Formula & Symmetry & System & Method & ρ$_{calc}$ [g/cm^3] & E$_{coh}$ [eV/atom] & DOS at the Fermi level [per eV per atom] \\
\hline
AgAu2 & P2/m & no spin & r2SCAN meta-GGA & 15.95 & 3.29 & 0.244 \\